With SevenNet-l3i5 (machine-learned potential), we obtain for orthorhombic Al1 O1 Sc3 in No. 47 (remark: doubtful: it relaxed to a cell whose proportions differ from the given one's by over 8%) a bulk modulus of 79 GPa. Calculations on a neutral Si-on-Ge antisite (site 2 of 2) in Si4CGe3 in Pmm2 (32-atom cell) with HISS yield a computed widest gap near the Fermi level of 0.238 eV and a computed gap between filled and empty levels of 0.238 eV. With HSE, we obtain for a neutral P monovacancy (VP) (9-fold site) in hexagonal Ca1 P4 Ru6 in No. 187 (33-atom cell) a density of states within about 0.4 eV of the Fermi level of 0.477 states/eV per atom. Calculations on a (110) slab of tetragonal Al1 Pt1 Y2 in No. 123 (12.5 Å film) with r²SCAN yield a mean distance to the nearest neighbour of 2.965 Å, a distance between the film's outermost nuclei of 10.28 Å and a shortest distance between two atoms of 2.820 Å. With HSE, we obtain for the (110) surface of Ba2MgSeO6 in Fm-3m (5.6 Å film) an electron affinity of 3.18 eV. With HSE, we obtain for orthorhombic As1 Ga1 In3 P3 in No. 38 a computed widest gap near the Fermi level of 1.213 eV and a computed gap between filled and empty levels of 1.213 eV. Calculations on the (010) surface of La3Bi2Te in Immm (9.8 Å film) with r²SCAN yield a surface energy of 0.50 J/m2. Calculations on monoclinic Bi1 S1 Sb1 Se1 Te1 in No. 8 with LDA yield a computed band gap of 0.36 eV.